Computed values

With r2SCAN, we obtain for orthorhombic GaCo5Y5(001) in Cmcm (top layer half a plane of Ga, then Co) a m_loc of the uppermost Co sites of 1.55 μB.
Calculations on hcp Gd(10-11) (top layer Gd, then Gd) with r2SCAN yield a m_loc of the uppermost Gd sites of 7.78 μB.
With r2SCAN, we obtain for the (110) surface of Cu5O2(AsO4)2 in P-1 (ending in CuO over O) a m_loc of the uppermost Cu sites of 0.61 μB.
Calculations on orthorhombic AlGa2Co(001) in Cmcm (top layer Ga, then CoAl) with r2SCAN yield a m_loc of the uppermost Co sites of 0.75 μB.
With r2SCAN, we obtain for tetragonal TiErSi(100) in P4/nmm (top layer TiErSi, then TiErSi) (remark: 4f moments left out) a m_loc of the uppermost Ti sites of 0.84 μB.
Calculations on monoclinic Ir2SrBa3O9(001) in C2/c (top layer half a plane of BaO, then O and Ir) with r2SCAN yield a m_loc of the uppermost Ir sites of 0.98 μB.
With r2SCAN, we obtain for rhombohedral VGaO2(01-15) in R-3m (top layer half a plane of Ga, then O) a m_loc of the uppermost V sites of 1.39 μB.
With r2SCAN, we obtain for the (110) surface of NbFe4Ru in F-43m (ending in half a plane of Fe over NbFe2Ru) a m_loc of the uppermost Fe sites of 3.10 μB, a m_loc of the uppermost Nb sites of 0.81 μB and a m_loc of the uppermost Ru sites of 1.07 μB.
With r2SCAN, we obtain for orthorhombic MnLaN2(001) in Pmmn (top layer N, then La) a m_loc of the uppermost Mn sites of 2.91 μB.
With r2SCAN+U, we obtain for orthorhombic WAlO4(100) in Cmmm (top layer O, then AlWO2) a m_loc of the uppermost W sites of 0.26 μB.
Calculations on the (010) surface of KCuNpS3 in Cmcm (ending in K over 2 S) with r2SCAN yield a m_loc of the uppermost Np sites of 2.97 μB.
Calculations on the (110) surface of MnCo in Pm-3m (ending in MnCo over MnCo) with r2SCAN yield a m_loc of the uppermost Mn sites of 3.54 μB and a m_loc of the uppermost Co sites of 1.77 μB.
With r2SCAN, we obtain for orthorhombic IrInBa4O8(010) in Cmmm (top layer O, then Ba2O) a m_loc of the uppermost Ir sites of 0.81 μB.
With r2SCAN+U, we obtain for rhombohedral Co2GeO4(11-20) in R-3m (top layer half a plane of CoO2, then CoGeO2) a m_loc of the uppermost Co sites of 2.37 μB.
Calculations on the (110) surface of LaMnSbO in P4/nmm (ending in half a plane of MnO over LaSb) with r2SCAN yield a m_loc of the uppermost Mn sites of 4.27 μB.
Calculations on cubic Ga4Co(100) in Im-3m (top layer half a plane of Ga, then Co) with r2SCAN yield a m_loc of the uppermost Co sites of 0.51 μB.